PBEsol run on α-cristobalite SiO2(101) with 4.9 single silanols per nm², band of the bend of OH bonded to Sn (the lower in wavenumber of 2 such; 2 modes per cell) at the reacting site before the step Sn-O-H* + HfCl4 → Sn-O-HfCl3* + HCl (earlier: SnCl4 binds at O-H and loses Cl as HCl, then H2O replaces the grafted group's Cl with OH, releasing HCl (three times)), 1.6 nm² cell (remark: not checked against measurements) finished: infrared band strength per cell for out-of-plane polarisation = 31 km/mol